Ni4V4NbP4 in I4/m; DFT-r2SCAN; elastic shear modulus: 111 GPa; Young's modulus: 284 GPa
Hg3Mg2Se5 in I-4m2; r²SCAN+rVV10; net magnetization: 0.00 μB per atom
LaY3O6 in Ia-3, interstitial C; the study of a defect (r²SCAN, against HSE06's band edges, with one trapped carrier's self-interaction removed); defect formation energy at mid-gap under the most favorable growth conditions: 4.13 eV; energy to form the interstitial from its elemental reservoir at a mid-gap Fermi level: 4.13 eV
Mo3Na2Te3O16 in C2; r²SCAN+rVV10; net magnetization: 0.00 μB per atom
YMn2Ge2 in I4/mmm, (001) surface; RPBE; ΔE_O (RPBE): -1.34 eV; ΔE_N (RPBE): -0.36 eV; difference in energy of adsorption (N minus O) at the GGA-RPBE level: 0.975 eV
TlPd5Se in P4/mmm; DFT-r2SCAN; net magnetization: 0.00 μB per atom
Mg7Tm in Cmcm, (010) surface plane; RPBE; ΔE_H (RPBE): -0.08 eV
Co3Fe2Ge in P-3m1; DFT-r2SCAN; maximum atomic magnetic moment μ_max: 3.14 μ_B; magnetization: 1.84 T; magnitude of the spin polarization at the Fermi level: 71 %; ferromagnetic stabilization energy relative to the lowest competing magnetic order: 99 meV per magnetic atom
CuLaI in P-3m1; r²SCAN+rVV10; ΔHf: -0.90 eV atom⁻¹
AlTm2Te in Cmcm; DFT-r2SCAN; B0: 69 GPa
Ba8MnZr7O24 in Pm-3m; r²SCAN0; density: 6.32 g cm⁻³; E_hull (compound itself excluded from the hull): 22 meV per atom
SmSb3Se6 in P2_1/m, (20-1) surface plane; r²SCAN+rVV10 (remark: may be polar); surface energy γ: 0.40 J/m²